r²SCAN gives Sr2ZnO3 (Immm, orthorhombic) a mean atoms-in-molecules (AIM) basin volume for Sr of 16.4 Å3, a mean atoms-in-molecules (AIM) basin volume for Zn of 12.2 Å3 and a mean atoms-in-molecules (AIM) basin volume for O of 14.8 Å3.
r²SCAN gives ordered In3.75Ga0.25Sn (P4/mmm, tetragonal) a mean atoms-in-molecules (AIM) basin volume for In of 25.6 Å3, a mean atoms-in-molecules (AIM) basin volume for Ga of 22.7 Å3 and a mean atoms-in-molecules (AIM) basin volume for Sn of 28.7 Å3.
r²SCAN predicts that Ca3Dy2UN6 (C2/m, monoclinic) has a mean atoms-in-molecules (AIM) basin volume for Ca of 12.3 Å3, a mean atoms-in-molecules (AIM) basin volume for Dy of 14.1 Å3, a mean atoms-in-molecules (AIM) basin volume for U of 15.1 Å3 and a mean atoms-in-molecules (AIM) basin volume for N of 16.1 Å3.
r2SCAN+U predicts that ZnVP2O7 (P-1, triclinic) has a mean atoms-in-molecules (AIM) basin volume for Zn of 10.3 Å3, a mean atoms-in-molecules (AIM) basin volume for V of 10.7 Å3, a mean atoms-in-molecules (AIM) basin volume for P of 2.7 Å3 and a mean atoms-in-molecules (AIM) basin volume for O of 13.7 Å3.
r²SCAN gives Ti5Mn (P4/mmm, tetragonal) a mean atoms-in-molecules (AIM) basin volume for Ti of 15.6 Å3 and a mean atoms-in-molecules (AIM) basin volume for Mn of 18.4 Å3.
r²SCAN gives Fe2Rh3 (I4/mmm, tetragonal) a mean atoms-in-molecules (AIM) basin volume for Fe of 10.0 Å3 and a mean atoms-in-molecules (AIM) basin volume for Rh of 16.1 Å3.
r2SCAN+rVV10 gives C2H6O6Zn (P21/c, monoclinic) a mean atoms-in-molecules (AIM) basin volume for Zn of 8.8 Å3, a mean atoms-in-molecules (AIM) basin volume for H of 3.0 Å3, a mean atoms-in-molecules (AIM) basin volume for C of 6.2 Å3 and a mean atoms-in-molecules (AIM) basin volume for O of 16.2 Å3.
r2SCAN+rVV10 predicts that C5H5ClNO4Re (P21/c, monoclinic) has a mean atoms-in-molecules (AIM) basin volume for N of 12.3 Å3, a mean atoms-in-molecules (AIM) basin volume for H of 4.9 Å3, a mean atoms-in-molecules (AIM) basin volume for Re of 11.8 Å3, a mean atoms-in-molecules (AIM) basin volume for C of 10.0 Å3, a mean atoms-in-molecules (AIM) basin volume for O of 18.2 Å3 and a mean atoms-in-molecules (AIM) basin volume for Cl of 29.0 Å3.
r2SCAN+U gives Rb3FeF6 (Fm-3m) a mean atoms-in-molecules (AIM) basin volume for Rb of 26.7 Å3, a mean atoms-in-molecules (AIM) basin volume for Fe of 7.1 Å3 and a mean atoms-in-molecules (AIM) basin volume for F of 16.8 Å3.
r²SCAN predicts that NaTiSbO5 (C2/c, monoclinic) has a mean atoms-in-molecules (AIM) basin volume for Na of 8.9 Å3, a mean atoms-in-molecules (AIM) basin volume for Ti of 8.3 Å3, a mean atoms-in-molecules (AIM) basin volume for Sb of 8.7 Å3 and a mean atoms-in-molecules (AIM) basin volume for O of 15.8 Å3.
r2SCAN+U+rVV10 predicts that Cs3CuCl5 (I422, tetragonal) has a mean atoms-in-molecules (AIM) basin volume for Cs of 37.7 Å3, a mean atoms-in-molecules (AIM) basin volume for Cu of 13.1 Å3 and a mean atoms-in-molecules (AIM) basin volume for Cl of 34.7 Å3.
r²SCAN predicts that LaPdCrO6 (P-31c, trigonal) has a mean atoms-in-molecules (AIM) basin volume for La of 19.1 Å3, a mean atoms-in-molecules (AIM) basin volume for Pd of 10.7 Å3, a mean atoms-in-molecules (AIM) basin volume for Cr of 6.3 Å3 and a mean atoms-in-molecules (AIM) basin volume for O of 13.2 Å3.